DFT results

formula, space group, system, functional, remark, result
GaAl2N2P, "P2_1, monoclinic", in the unit cell of GaAl2N2As, vdW-DF-cx, doubtful, harmonic mean of the directional hole effective masses 0.458 m₀
Zn4HfSnO8, "P2/m, monoclinic", -, DFT-PBE, -, harmonic mean of the directional hole effective masses 1.222 m₀
Ga2Al5As7, C2, +1.5% biaxial strain in the (100) plane, DFT-PBEsol, -, harmonic mean of the directional hole effective masses 0.176 m₀; energy relative to the unstrained structure 3.536 meV per atom; mean in-plane stress σ_∥ (positive = tensile) 1.679 GPa
BaLa3P3S, "P-6m2, hexagonal", -, DFT-PBE, -, harmonic mean of the directional hole effective masses 0.431 m₀
Ga2AlN3, "Imm2, orthorhombic", "uniaxial strain ∥ [010]: +2%, transverse dimensions constant", r²SCAN+rVV10+SOC, -, harmonic mean of the directional hole effective masses 0.521 m₀; energy relative to the unstrained structure 5.301 meV per atom; axial stress under uniaxial loading (tensile positive) 7.605 GPa
MgCdSn2O6, "R3, rhombohedral", -, DFT-PBEsol, -, harmonic mean of the directional hole effective masses 2.184 m₀
CuAu-ordered In0.5Ga0.5P, "P-4m2, tetragonal", -, DFT-PBEsol, -, harmonic mean of the directional hole effective masses 0.161 m₀
sodium stannate, "Cmcm, orthorhombic", -, DFT (LDA), doubtful, harmonic mean of the directional hole effective masses 2.865 m₀
Ge3HfO8, "Immm, orthorhombic", -, GLLB-SC, -, harmonic mean of the directional hole effective masses 1.942 m₀
ordered Cd0.5Zn0.5Te, "R3m, rhombohedral", -, DFT-PBEsol, -, harmonic mean of the directional hole effective masses 0.162 m₀
WMoS2Se2, "P-6m2, hexagonal", +0.75% [1-100] uniaxial strain, r²SCAN+D3(BJ)-ATM, -, harmonic mean of the directional hole effective masses 0.768 m₀; energy relative to the unstrained structure 0.681 meV per atom; axial stress under uniaxial loading (tensile positive) 1.496 GPa
GeBi4Te7, "P-3m1, trigonal", -, rev-vdW-DF2, -, harmonic mean of the directional hole effective masses 0.086 m₀
Mg2HgSe2S, "Cmc2_1, orthorhombic", -, optB88-vdW, -, harmonic mean of the directional hole effective masses 0.439 m₀
Al5P2As2Sb, "I-4m2, tetragonal", in the unit cell of Ga5P2As2Sb, SCAN, doubtful, harmonic mean of the directional hole effective masses 0.407 m₀
ordered W0.25Mo0.75Te2, "Imm2, orthorhombic", under +3% shear between [001] and [010], rev-vdW-DF2, -, harmonic mean of the directional hole effective masses 1.528 m₀; energy relative to the unstrained structure 1.464 meV per atom; shear component of the stress tensor 0.604 GPa
ScBiAl2O6, "P4/mmm, tetragonal", -, DFT-r2SCAN, doubtful, harmonic mean of the directional hole effective masses 1.481 m₀
MgCd2ZnO4, "P3m1, trigonal", -, DFT-r2SCAN, -, harmonic mean of the directional hole effective masses 0.549 m₀
LaLuAl2O6, "Imm2, orthorhombic", -, DFT-PBEsol, doubtful, harmonic mean of the directional hole effective masses 0.996 m₀
ZnCdSc4O8, F-43m, -, DFT-r2SCAN, -, harmonic mean of the directional hole effective masses 0.992 m₀
Al3P2As, Cm, -, DFT-r2SCAN, -, harmonic mean of the directional hole effective masses 0.423 m₀
Hf4SO7, "P1, triclinic", -, DFT-PBE, doubtful, harmonic mean of the directional hole effective masses 1.652 m₀
CdAg6Cl8, "Fm-3m, cubic", -, DFT-PBEsol, -, harmonic mean of the directional hole effective masses 0.660 m₀
CaZn3O4, "R3m, rhombohedral", "uniaxial strain ∥ [11-20]: -3.6%, transverse dimensions constant", DFT-PBEsol, -, harmonic mean of the directional hole effective masses 0.809 m₀; energy relative to the unstrained structure -1.347 meV per atom; axial stress under uniaxial loading (tensile positive) 0.991 GPa
BaSrZr2O6, Amm2, +2.25% shear strain between [100] and [010], DFT-PBE, doubtful, harmonic mean of the directional hole effective masses 1.342 m₀